BaGeAs$_2$ (I$\bar{4}$2d, tetragonal); r2SCAN+rVV10; mean atomic volume: 28 Å³ per atom
AlAs (aluminium arsenide); DD-r2SCANH with spin-orbit coupling; theoretical E$_g$: 2.3 eV; vs measured: band gap = 2.16 eV (cubic, indirect)